amorphous InGaZnO_x (In/Ga/Zn molar ratio 1/2/1), O atom (bonded to 3 Ga; 3.73 Å from the defect) at interstitial H (charge -1; as a hydroxyl; nearest metals Ga at 2.2 Å, Zn at 2.4 Å, Zn at 2.5 Å, Ga at 2.5 Å and Zn at 2.6 Å) | HSE06 on r²SCAN geometries (remark: such values missed their lab check; a learned potential made the glass; metals trap two of the electrons, and in HSE06 such forms are almost never as stable as charge +1; includes a lasting rearrangement of the glass) | quadrupole coupling C_Q of ¹⁷O: 5.77 MHz
amorphous InGaZnO_x (In/Ga/Zn molar ratio 10/1/1), O atom (bonded to 3 In and 1 Zn; 2.81 Å from the defect) at interstitial H (charge -1; as H on metal; nearest metals Zn at 1.8 Å, In at 1.9 Å, In at 2.9 Å, In at 3.3 Å and In at 3.4 Å) | r2SCAN meta-GGA (remark: such values missed their lab check; a learned potential made the glass; the structure isn't a minimum in HSE06; usually not the lowest form at this charge) | quadrupole coupling C_Q of ¹⁷O: 1.88 MHz | field-gradient asymmetry η: 0.47
amorphous In-Ga oxide (In:Ga = 3:1), O atom (bonded to 2 In and 1 Ga; 3.58 Å from the defect) at interstitial H (charge -1; as H on metal; nearest metals In at 1.8 Å, In at 2.0 Å, Ga at 2.9 Å, In at 3.1 Å and In at 3.3 Å) | HSE06 on r²SCAN geometries (remark: such values missed their lab check; a learned potential made the glass; usually not the lowest form at this charge) | quadrupole coupling C_Q of ¹⁷O: 5.50 MHz
amorphous InGaZnO_x (In/Ga/Zn molar ratio 3/2/1), O atom (bonded to 3 In and 1 Ga; to 3 In without the defect; 3.94 Å from the defect) at an O vacancy (charge +2; the missing O was bonded to 1 In and 2 Ga; nearest metals In at 2.3 Å, Ga at 2.3 Å, Ga at 2.4 Å, In at 2.9 Å and In at 3.4 Å) | r2SCAN meta-GGA (remark: such values missed their lab check; a learned potential made the glass; includes a lasting rearrangement of the glass) | quadrupole coupling C_Q of ¹⁷O: -1.95 MHz | field-gradient asymmetry η: 0.34
non-crystalline Ga-Zn oxide of metal composition Ga:Zn = 1:2, O atom (bonded to 1 Ga and 3 Zn at 1.88 to 2.13 Å), quenched, defect-free, sample ID 7 | HSE06 on r²SCAN geometries (remark: such values missed their lab check; a learned potential made the glass) | quadrupole coupling C_Q of ¹⁷O: 3.44 MHz
non-crystalline Ga-Zn oxide of metal composition Ga:Zn = 5:1, O atom (bonded to 3 Ga; 3.88 Å from the defect) at an O vacancy holding one H (charge +1; as H on metal; the missing O was bonded to 3 Ga; nearest metals Ga at 1.7 Å, Ga at 2.7 Å, Ga at 2.8 Å, Ga at 3.1 Å and Ga at 3.4 Å) | LAK on r²SCAN geometries (remark: such values missed their lab check; a learned potential made the glass) | quadrupole coupling C_Q of ¹⁷O: 2.35 MHz
non-crystalline In-Ga oxide of metal composition In:Ga = 1:1, O atom (bonded to 3 Ga; 2.63 Å from the defect) at an O vacancy with one H 2.4 Å away (charge -1; as H on metal; the missing O was bonded to 1 In and 2 Ga; the metals nearest to the vacant site are Ga at 1.3 Å, In at 1.9 Å, Ga at 2.2 Å, Ga at 3.6 Å and In at 3.6 Å) | r2SCAN meta-GGA (remark: such values missed their lab check; a learned potential made the glass; metals trap two of the electrons, and in HSE06 such forms are almost never as stable as charge +1; the sign means little, as η is near 1) | quadrupole coupling C_Q of ¹⁷O: 5.26 MHz | field-gradient asymmetry η: 0.95
amorphous In-Ga oxide (In:Ga = 2:1), O atom (bonded to 3 In and 1 Ga; 2.99 Å from the defect) at an O vacancy (charge 0; the missing O was bonded to 4 In; nearest metals In at 1.7 Å, In at 1.9 Å, In at 2.3 Å, In at 2.4 Å and Ga at 3.5 Å) | HSE06 on r²SCAN geometries (remark: such values missed their lab check; a learned potential made the glass; it may ionize in a larger cell) | quadrupole coupling C_Q of ¹⁷O: 3.78 MHz